| Compound | Theory | r_Nb–C (new bond in product 1) [Å] | Mayer bond order between the newly bonded Nb and C atoms in the first product | q_Hirshfeld(Nb) in product 1 [e] | Al–F internuclear separation for the new bond in the second-listed product [Å] | MBO of the newly formed Al–F bond in product 2 | Charge on the aluminum centre in the second product by Hirshfeld partitioning [e] |
|---|---|---|---|---|---|---|---|
| gas-phase formation of Nb(C2H5)F4 and Al(C2H5)2F from NbF5 and Al(C2H5)3 via ligand exchange | ωB97X-D3(BJ) | 2.12 | 1.07 | 1.04 | 1.67 | 1.06 | 0.63 |